Simulation summary

1. dissociation of aqueous [Ce(NO3)(H2O)7]²⁺ into [Ce(NO3)(OH)(H2O)6]⁺ and H⁺, ligand, in any protonation state: nitrate: PBE0-D3(BJ)/SMD//B3LYP-D4 with 12 explicit outer waters (remark: the same calculation in ωB97M-V/SMD missed its lab check; the method's mean absolute error on like measurements is 2.2 log units) pKa (25 °C) 8.2
2. freestanding graphene, one impact of a neutral 25 eV Ar atom, incident along the normal, on a line that passes 0.76 Å from C at the top and 0.86 Å from C at the top, slab at 0 K, depths below the host's highest atom, negative above it: r2SCAN molecular dynamics (remark: one trajectory, not a mean) distance between the projectile and the closest atom at time 1.2 fs 3.41 Å, distance between the projectile and the closest atom at time 7.1 fs 2.78 Å, distance between the projectile and the closest atom at time 13.1 fs 2.19 Å, distance between the projectile and the closest atom at time 20 fs 1.75 Å, distance between the projectile and the closest atom at time 23.6 fs 1.71 Å, distance between the projectile and the closest atom at time 46.2 fs 2.63 Å
3. α-cristobalite SiO2(101) with 4.9 single silanols per nm², band of the bend of OH bonded to Si (mixed with the Si-O stretch of OH bonded to Si; motion of the slab's own bonds; the 3rd highest in wavenumber of 4 such; one mode per cell) at the reacting site after the step O-Ru(C5H5)* + HCOOH → O-Ru(O2CH)* + CpH (earlier: RuCp2 binds at O-H and loses Cp as CpH), 1.6 nm² cell: rev-vdW-DF2 (remark: not checked against measurements; the product may have lower forms) out-of-plane IR intensity per cell 1.8 km/mol
4. polar orthorhombic (Pca21) Hf0.5Zr0.5O2 with Ga on 12.5% of the cation sites and compensating vacancies on 3.12% of the O sites, (001) film at 0% biaxial strain, one quasi-random Hf14Zr14Ga4O62 cell, lowest unconstrained path found for polarization reversal in 32 formula units: r2SCAN+rVV10 (remark: not checked against measurements) transition-state energy for polarization switching, relative to the initial polar state 67.6 meV per formula unit